Simulation summary

With MS2, we obtain for SnPt3S4 (Pmmm) a density of states within about 0.2 eV of the Fermi level of 0.151 states/eV per atom. Calculations on W3SnSe5Te3 (Pm) (under uniaxial strain of -1.5% in the [010] direction) with PBE+D3(BJ) yield a volume of 22.9 Å³/atom. Calculations on Ni2AgSn (Fm-3m) (uniaxial [111] strain of +3%, laterally clamped) with WC yield a calculated band gap of 0.00 eV. Calculations on a sheet of TiVPbS6 with r2SCAN+rVV10 yield a density of states within about 0.2 eV of the Fermi level of 0.252 states/eV per atom.